formula; symmetry; case; method; remark; result
Ni-Ag-In compound Ni4AgIn; F-43m, No. 216; -; SOGGA; "not the ground state; doubtful"; DOS within ~0.4 eV of E_F 1.067 states/eV per atom
GeS3Sc6Se2; C2/m, No. 12; -; r²SCAN+rVV10; -; DOS within ~0.4 eV of E_F 0.444 states/eV per atom
B2 TiRu; Pm-3m; -; HSE12; -; DOS within ~0.4 eV of E_F 0.134 states/eV per atom
B2 AlCo; Pm-3m, No. 221; point defect B_Al, doped with 3.12% boron; HSE; doubtful: the k-mesh, or the interpolation on it, may be too coarse; DOS within ~0.4 eV of E_F 0.278 states/eV per atom
nickel silicide (Ni2Si3); P6_3/mmc, No. 194; point defect Pt_Ni, 1/12 substitution; HSE; -; DOS within ~0.4 eV of E_F 0.215 states/eV per atom
Sc-Rh-Ga compound Sc3Rh4Ga; R-3m, No. 166; point defect Pt_Rh (8-fold site), 1/16 substitution; HSE; -; DOS within ~0.4 eV of E_F 0.271 states/eV per atom
calcium manganese iron germanide (CaMnFeGe2); I-4m2, No. 119; -; GGA-PBEsol; -; "DOS within ~0.4 eV of E_F 0.602 states/eV per atom; spin polarization around the Fermi energy -30.80 %; largest local magnetic moment (spin contribution) 2.214 μ_B"
hexagonal B2Mg; -; point defect Zr_Mg, doped with 4.17% zirconium; r²SCAN+D3(BJ); -; DOS within ~0.4 eV of E_F 0.201 states/eV per atom